First-principles data

r2SCAN gives Nb3Ti7 [C2/m] (remark: doubtful: it includes the strain energy of another functional's geometry) an enthalpy of formation of 0.08 eV per atom.
WC gives Cs4Se3Te3 [P1] (remark: doubtful: it includes the strain energy of another functional's geometry) an enthalpy of formation of -0.82 eV per atom.
LDA predicts that MgCd3SeTe3 [P3m1] (remark: doubtful: it includes the strain energy of another functional's geometry) has an enthalpy of formation of -0.45 eV per atom.
r2SCAN+SOC predicts that Ga2Rh3V [P4/mmm] (remark: doubtful: it includes the strain energy of another functional's geometry) has an enthalpy of formation of -0.62 eV per atom.
PET-OMat-S (machine-learned potential) predicts that Be2Cd2SSe4Zn [Cm] has an enthalpy of formation of -0.68 eV per atom.
LDA predicts that NNiSiY [P4/nmm] (remark: doubtful: it includes the strain energy of another functional's geometry) has an enthalpy of formation of -1.36 eV per atom.
HSE06 predicts that Ca3Bi3As2PSeS2 [P1] has an enthalpy of formation of -0.97 eV per atom.
HSE06 predicts that Co2Mg2Si [P4/mbm] (remark: doubtful: it includes the strain energy of another functional's geometry) has an enthalpy of formation of 0.02 eV per atom.
PBEsol predicts that Ga10La2Pd [I4/mmm] has an enthalpy of formation of -0.56 eV per atom.
PET-OMat-S (machine-learned potential) gives AgBeNaSe4Si [I-4] an enthalpy of formation of -0.60 eV per atom.
HSE06 gives CdMgSe4Zn2 [Cm] an enthalpy of formation of -0.97 eV per atom.
PBEsol gives Al3Hf3Pd2Rh [P-62m] an enthalpy of formation of -0.77 eV per atom.
r2SCAN+rVV10 gives Cu2Mg2Sn2Sr [R-3m] (remark: doubtful: it includes the strain energy of another functional's geometry) an enthalpy of formation of -0.34 eV per atom.
PET-MAD-S 1.6+D3(BJ) (machine-learned potential) gives S3TeW2 [C2/m] an enthalpy of formation of -0.76 eV per atom.
PET-OMat-S (machine-learned potential) gives Mg3Pd2PtY3 [P-62m] an enthalpy of formation of -0.78 eV per atom.
r2SCAN+rVV10 predicts that GeHfNb2Si2Zr3 [Amm2] (remark: doubtful: it includes the strain energy of another functional's geometry) has an enthalpy of formation of -0.60 eV per atom.
r2SCAN predicts that CdMgTe5Zn3 [R3m] has an enthalpy of formation of -0.64 eV per atom.
r2SCAN predicts that Ag2Pt3 [P-3m1] has an enthalpy of formation of -0.04 eV per atom.
r2SCAN gives CoIr3Ti2 [R-3m] an enthalpy of formation of -0.45 eV per atom.
r2SCAN gives Se4V3 [C2/m] (remark: not the ground state; doubtful: it relaxed to a cell whose proportions differ from the given one's by over 8%) an enthalpy of formation of -1.03 eV per atom.
HSE06+D3(BJ) predicts that an ultrathin sheet of AgBrCl [P21/m] (1 layer) (remark: doubtful: it includes the strain energy of another functional's geometry) has an enthalpy of formation of -0.23 eV per atom.
HSE06 gives CO2Rb [Pbam] (remark: doubtful: it includes the strain energy of another functional's geometry) an enthalpy of formation of -1.59 eV per atom.
PET-OMAD-S (machine-learned potential) predicts that CdMgS3Zn [P63mc] has an enthalpy of formation of -0.94 eV per atom.
PBEsol predicts that IrNi7GeSi7 [Pm] has an enthalpy of formation of -0.58 eV per atom.